Calculated properties

AlTi4Se8 (space group #216) was studied in HSE, where its calculated band gap equals 1.04 eV.